Simulation summary

crystal; space group; case; functional; result
YAuTe2; P-3m1; on the lattice of YAgTe2; DFT-r2SCAN; "elastic constant C11 77.51 GPa; elastic constant C12 38.14 GPa; elastic constant C13 38.56 GPa; elastic constant C33 88.61 GPa; elastic constant C44 -15.41 GPa"
Y2SiCrO8; I-4; -; MACE-MPA-0 (machine-learned potential); "elastic constant C44 53.37 GPa; Poisson's ratio (Hill average) 0.323; longitudinal speed of sound in a polycrystal 6.944 km/s; transverse speed of sound in a polycrystal 3.552 km/s; elastic Debye temperature 520.9 K"